[PET-MAD-S 1.6 (machine-learned potential)] Ba₂LuPO₆ (Fm3̄m), biaxially strained by -0.8% in the (001) plane: energy difference ΔE with respect to the unstrained lattice = 1.724 meV atom⁻¹, mean biaxial stress (tension positive) = -2.772 GPa
[DFT-HSE06] ZrCu4Sn (F-43m): atomic volume = 15 Å³/atom
[rev-vdW-DF2] SrMgAl (P4/nmm): electronic density of states near the Fermi level (within about 0.2 eV) = 0.681 states/eV per atom
[DFT-r2SCAN] In₂GaNSb₂ (P3m1): ΔHf = 0.1 eV/atom
[MACE-MPA-0 (machine-learned potential)] Ba2SrInO (P4/mmm): elastic tensor component C44 = 29.79 GPa, VRH Poisson's ratio = 0.243, polycrystalline P-wave velocity = 3.507 km s⁻¹, speed of sound (shear waves, polycrystal) = 2.043 km s⁻¹, Debye temperature ΘD from the average sound velocity = 211.9 K
[r2SCAN+D3(BJ)-ATM] BaBePH (P3m1): theoretical E_gap = 1.7 eV
[HSE06+D3(BJ)] AgNCO (Cmcm): theoretical lowest direct bandgap = 3.681 eV
[MS2] Be4IrGa (F-43m) (remark: doubtful: the gap is so narrow that the bands may be crossed or inverted): theoretical lowest direct bandgap = 0.322 eV
[GW (G₀W₀@r2SCAN)] Zr3Pt3GeSi2 (Imm2): theoretical E_gap = 1.8 eV
[DFT-HSE06] W3SiGe5 (C2): frequency of the highest optical mode at Γ in the computed cell = 360.2 cm-1, E_mix (ref. WSi₂ and WGe₂, both P6222) = 14.75 meV atom⁻¹
[TPSS] Ca₂MgPAs (Cmc2₁) (remark: doubtful: it includes the strain energy of another functional's geometry): ΔHf = -1.2 eV/atom
[r2SCAN+D3(BJ)-ATM] BaGeAs₂O₈ (C2/m): εs = 10